Calculated properties

[GW (G₀W₀@HSE06)] As1 Ir1 Se1 in P2_13: computed band gap E_g = 2.0 eV
[HSE06] As4 In7 P3 in R3m: computed band gap E_g = 0.6 eV
[PBEsol] intermetallic FeIr3 in P4/mmm: a-axis length = 3.769 Å, unit-cell parameter c = 3.763 Å, mass per unit volume = 19.65 g/cm³, average nearest-neighbor distance ⟨d_NN⟩ = 2.663 Å, smallest first-neighbour distance of iron = 2.663 Å, maximum first-shell bond length around iron = 2.665 Å; vs measured: FeIr3 (chengdeite, Pm-3m): density = 19.3 g/cm³ (X-ray density)
[PBEsol+DMFT] Mo1 Se3 Ta1 Te1 in P3m1: largest lasting magnetic moment of any d shell in the paramagnetic regime = 0.023 μ_B, largest instantaneous d-shell moment m_inst = 1.777 μ_B, ratio of the quasiparticle effective mass to the band mass = 1.011